Calculated properties

| formula | space group | method | ΔHf [eV atom⁻¹] |
|---|---|---|---|
| Cs4BiAsO5 | Cm | MACE-MPA-0+D3(BJ) (machine-learned potential) | -1.62 |